Computed values

Crystal	Case	Theory	Remark	Energy barrier of the most facile single hop [eV]
an extra Mg atom in amorphous Cu50Zr50	relaxed from the largest voids, mean over sites	RPBE on r2SCAN geometries	the same calculation in r2SCAN missed its lab check; a learned potential made the glass; single hops understate the barrier to diffusion	0.64